A Ga atom (bonded to 5 O; 3.80 Å from the defect) at an O vacancy holding one H (charge +1; as H on metal; the missing O was bonded to 1 In and 2 Zn; nearest metals Zn at 1.8 Å, In at 2.2 Å, Zn at 2.3 Å, In at 2.8 Å and Ga at 3.1 Å) in amorphous InGaZnO4 quenched at 270 K/ps was studied in r2SCAN meta-GGA (remark: such values missed their lab check; a learned potential made the glass; includes a lasting rearrangement of the glass), where its quadrupole coupling C_Q of ⁷¹Ga equals 13.7 MHz and its field-gradient asymmetry η equals 0.74.